DFT results

bare TiN(100) versus amorphous Si3N4 with 4.3 NH2 and 4.3 NH per nm², initial uptake of bis(ethylcyclopentadienyl)ruthenium after the inhibitor CF3COOH (100 Pa; a layer with a one-molecule gap in each cell wherever it stays), precursor at 10 Pa by transition-state theory on r2SCAN+rVV10 (no better than guessing on published processes) (remark: this method missed its lab check on sticking probabilities; first steps on ideal surfaces, not a film's selectivity; one patch of a glass that a learned potential made; the slab has a lower form; this approach missed its lab check on selectivity; uptake on Si3N4 may be too high; uptake on TiN(100) may be too low) → log₁₀ of the uptake selectivity ratio, TiN(100) over Si₃N₄, at 150 °C -26.1, log₁₀ of the uptake selectivity ratio, TiN(100) over Si₃N₄, at 250 °C -21.1, log₁₀ of the uptake selectivity ratio, TiN(100) over Si₃N₄, at 350 °C -17.6